| crystal | system | method | effective coordination number of hafnium | mean bond distance of Hf to its bonded neighbours [Å] | effective coordination number of zirconium | mean bond distance of Zr to its bonded neighbours [Å] | effective coordination number of oxygen | mean bond distance of O to its bonded neighbours [Å] |
|---|---|---|---|---|---|---|---|---|
| antipolar orthorhombic Pbca Hf0.5Zr0.5O2 | clamped to the polar phase's (001) plane at -3% biaxial strain, in its own lowest orientation, one quasi-random Hf16Zr16O64 cell | r²SCAN+rVV10 | 6.8 | 2.130 | 6.8 | 2.141 | 3.4 | 2.133 |